Computed values

Formula & Space group & System & Method & Remark & Result \\
\hline
KTlAu2Te2 & P-3m1 & neutral Tl vacancy, 24-atom cell & HSE06 & - & N(E) within ~0.4 eV of E_F 0.113 states/eV per atom \\
Pb8Au3AgCa4 & I-42m, tetragonal & - & BEEF-vdW & - & N(E) within ~0.4 eV of E_F 0.482 states/eV per atom \\
Ni3Si & I4/mmm, tetragonal & neutral silicon vacancy (V_Si), simulation box of 32 atoms & r2SCAN & doubtful: the average over energy may be far from the value at the Fermi level itself, and can even change the other way & N(E) within ~0.4 eV of E_F 0.949 states/eV per atom \\
Rh3La2Ge & P63/mmc, hexagonal & - & HSE06 & - & N(E) within ~0.4 eV of E_F 0.512 states/eV per atom \\
AlCuY & P-62m, hexagonal & neutral copper vacancy (V_Cu) (next to 3 Al and 6 Y), simulation box of 27 atoms & LDA & - & N(E) within ~0.4 eV of E_F 0.620 states/eV per atom \\
Mo2W3Ta2 & C2/m, monoclinic & neutral molybdenum-on-tungsten antisite (Mo_W) (8-fold site), simulation box of 28 atoms & HSE06 & - & N(E) within ~0.4 eV of E_F 0.431 states/eV per atom \\
Ni4SrO8 & R-3m, rhombohedral & boron dopant on an oxygen site (B_O) (site 1 of 2), substitution level 1/16 & PBEsol & doubtful & N(E) within ~0.4 eV of E_F 0.460 states/eV per atom; spin polarization near the Fermi level 46.24 %; net μ_spin per cell 4.939 μB; largest on-site spin moment 1.140 μB \\
Ni3Pt3FeMn & Pmmm, orthorhombic & - & r2SCAN & - & N(E) within ~0.4 eV of E_F 0.503 states/eV per atom; spin polarization near the Fermi level -24.41 %; largest on-site spin moment 3.899 μB \\
Ga2Ta5Si & Fmmm, orthorhombic & neutral gallium-on-silicon antisite (Ga_Si), simulation box of 32 atoms & PBEsol & doubtful: it relaxed to a cell whose proportions differ from the given one's by over 8% & N(E) within ~0.4 eV of E_F 0.449 states/eV per atom \\
Pd7MgAs2Te2 & I4/mmm, tetragonal & germanium dopant on an arsenic site (Ge_As), substitution level 1/4 & optB88-vdW & - & N(E) within ~0.4 eV of E_F 0.421 states/eV per atom \\
Mo3WP6As2 & Cm, monoclinic & tin dopant on a phosphorus site (Sn_P) (site 2 of 6), substitution level 1/18 & HSE06 & - & N(E) within ~0.4 eV of E_F 0.166 states/eV per atom \\
MoNbS2Se2 & Imm2, orthorhombic & - & HSE06 & - & N(E) within ~0.4 eV of E_F 0.267 states/eV per atom \\
Hf4Mn & I4/m & Zr substituting for Hf, 1 in 20 & PBEsol & - & N(E) within ~0.4 eV of E_F 1.040 states/eV per atom \\
Ni7Zr4Ge6 & Im-3m, cubic & neutral zirconium-on-nickel antisite (Zr_Ni) (4-fold site), simulation box of 34 atoms & HISS & - & N(E) within ~0.4 eV of E_F 0.513 states/eV per atom \\
Cu3Pt2 & P42/m, tetragonal & neutral copper vacancy (V_Cu) (next to 6 Cu and 6 Pt), simulation box of 40 atoms & PBEsol & - & N(E) within ~0.4 eV of E_F 0.686 states/eV per atom \\
Al2LaC2 & P-3m1, trigonal & - & MS-PBEl & - & N(E) within ~0.4 eV of E_F 0.237 states/eV per atom \\